Simulation summary

formula  symmetry  case  theory  remark  result
Ta7Mo  P-1  neutral C interstitial, 32-atom cell  HSE12s  -  density of states within about 0.4 eV of the Fermi level 0.876 states/eV per atom
Ba2Cu3O2Se2  #139  (100) surface, 4.0 Å thick film  vdW-DF2  -  work function 5.01 eV
Se3V2  -  two-dimensional crystal  PBEsol  -  work function 4.98 eV
LiRuO3  Pnma  -  MACE-MPA-0 (machine-learned potential)  without LO-TO splitting  top optical phonon 650 cm⁻¹
Se2Te2TiZr  #6  two-dimensional crystal, 1-layer  r²SCAN+D3(BJ)  doubtful  density of states within about 0.2 eV of the Fermi level 0.203 states/eV per atom
Au4Ca2Ga3Mg  #115  Cu substituting for Au (site 1 of 3), 1 out of 16  PBEsol  -  density of states within about 0.4 eV of the Fermi level 0.460 states/eV per atom
Sn2GePb  C2/m  -  LDA  -  density of states within about 0.4 eV of the Fermi level 0.186 states/eV per atom
NiTa  #123  neutral vacancy on the Ni sublattice, 32-atom simulation cell  HSE06  -  density of states within about 0.4 eV of the Fermi level 0.733 states/eV per atom